DFT results

## 4H-SiC [P63mc], Si-site Ga paired with Si-site vanadium, at the h site of Si and the k site of Si, spin moment 1 μB in charge state -1 and 2 μB in charge state -2
DD-r²SCAN results
remark: the pair isn't bound at some charges; such values missed their lab check
relaxation energy in charge state -1, from the equilibrium geometry of charge state -2: 0.39 eV
Huang–Rhys factor in charge state -1, starting from the geometry of charge state -2: 4.7
effective vibrational quantum ħΩ at charge -1 along the generalized coordinate Q between charge states -1 and -2: 77 meV
relaxation energy in charge state -2, from the equilibrium geometry of charge state -1: 0.39 eV
Huang–Rhys factor in charge state -2, starting from the geometry of charge state -1: 4.7
effective vibrational quantum ħΩ at charge -2 along the generalized coordinate Q between charge states -1 and -2: 75 meV

## GaN, N-site F paired with Ga-site Ge, spin magnetic moments of 1 and 0 μB in charge states +2 and +1, respectively
r2SCAN meta-GGA results
remark: one charge is never the lowest (negative U); the pair isn't bound at some charges; such values missed their lab check
relaxation energy in charge state +2, from the equilibrium geometry of charge state +1: 0.91 eV
Huang–Rhys factor in charge state +2, starting from the geometry of charge state +1: 27
effective vibrational quantum ħΩ at charge +2 along the generalized coordinate Q between charge states +2 and +1: 30 meV
relaxation energy in charge state +1, from the equilibrium geometry of charge state +2: 0.93 eV
Huang–Rhys factor in charge state +1, starting from the geometry of charge state +2: 27
effective vibrational quantum ħΩ at charge +1 along the generalized coordinate Q between charge states +2 and +1: 31 meV

## α-Al2O3 [R-3c], Al-site Zn paired with a H interstitial defect, N↑ − N↓ equivalent to 0 μB at q = 0 and 1 μB at q = -1, higher-lying local minimum at q = 0
DD-r²SCAN results
remark: one charge is never the lowest (negative U); such values missed their lab check
relaxation energy in charge state 0, from the equilibrium geometry of charge state -1: 4.51 eV

## monoclinic HfO2 [P21/c], hafnium–oxygen divacancy, O site, CN = 3 (Hf), d_avg = 2.08 Å, M = 1 μB (q = -1), 0 μB (q = -2)
HISS results
remark: one charge is never the lowest (negative U); such values missed their lab check
relaxation energy in charge state -1, from the equilibrium geometry of charge state -2: 1.66 eV
Huang–Rhys factor in charge state -1, starting from the geometry of charge state -2: 48
effective vibrational quantum ħΩ at charge -1 along the generalized coordinate Q between charge states -1 and -2: 31 meV
relaxation energy in charge state -2, from the equilibrium geometry of charge state -1: 1.78 eV
Huang–Rhys factor in charge state -2, starting from the geometry of charge state -1: 48
effective vibrational quantum ħΩ at charge -2 along the generalized coordinate Q between charge states -1 and -2: 34 meV

## beta-Ga2O3 [C2/m], S on O's site next to a vacancy of Ga, on the Ga site with 4 O neighbours at a mean 1.84 Å and the O site with 3 Ga neighbours at a mean 1.87 Å, net spin 0 μB at charge +3 and 1 μB at charge +2
DD-r²SCAN results
remark: it has rearranged away from the named sites; the same atoms are lower as another defect; one charge is never the lowest (negative U); such values missed their lab check
relaxation energy in charge state +3, from the equilibrium geometry of charge state +2: 1.71 eV

## Si, substitutional In paired with substitutional Se, spin magnetic moments of 0 and 1 μB in charge states +1 and 0, respectively
DD-r²SCAN results
remark: such values missed their lab check
relaxation energy in charge state +1, from the equilibrium geometry of charge state 0: 0.06 eV
Huang–Rhys factor in charge state +1, starting from the geometry of charge state 0: 3.6
effective vibrational quantum ħΩ at charge +1 along the generalized coordinate Q between charge states +1 and 0: 16 meV
relaxation energy in charge state 0, from the equilibrium geometry of charge state +1: 0.05 eV
Huang–Rhys factor in charge state 0, starting from the geometry of charge state +1: 3.3
effective vibrational quantum ħΩ at charge 0 along the generalized coordinate Q between charge states +1 and 0: 15 meV

## alpha-quartz SiO2 [P3221], C on Si's site next to interstitial F, net spin 0 μB at charge +1 and 1 μB at charge 0
HISS results
remark: the same atoms are lower as another defect; a lower electronic state was found; it has rearranged away from the named sites; such values missed their lab check
relaxation energy in charge state +1, from the equilibrium geometry of charge state 0: 4.90 eV
relaxation energy in charge state 0, from the equilibrium geometry of charge state +1: 4.45 eV

## ordered Hf0.5Zr0.5O2 [Pc], Hf-site Ta, spin magnetic moments of 0 and 1 μB in charge states -3 and -4, respectively
HISS results
remark: such values missed their lab check
relaxation energy in charge state -3, from the equilibrium geometry of charge state -4: 1.26 eV
Huang–Rhys factor in charge state -3, starting from the geometry of charge state -4: 59
effective vibrational quantum ħΩ at charge -3 along the generalized coordinate Q between charge states -3 and -4: 18 meV
relaxation energy in charge state -4, from the equilibrium geometry of charge state -3: 0.87 eV
Huang–Rhys factor in charge state -4, starting from the geometry of charge state -3: 46
effective vibrational quantum ħΩ at charge -4 along the generalized coordinate Q between charge states -3 and -4: 14 meV